Simulation summary

At the vdW-DF2 level, A15 GaV3 shows a cell length a of 4.866 Å. Experimentally, it has a = 4.816 Å (A15).

According to B3LYP, Cr in Im-3m has a shear modulus (isotropic average) of 96.0 GPa, an isotropic Young's modulus of 212 GPa, an isotropic Poisson's ratio of 0.105, a C11 of 232 GPa, a C12 of 18.0 GPa and a C13 of 18.0 GPa. Experiment gives it a shear modulus of 115.4 GPa, a Young's modulus of 279 GPa (bcc), a Poisson's ratio of 0.201 (298 K), a C11 of 348.4 GPa (bcc, 300 K) and a C12 of 67 GPa (bcc).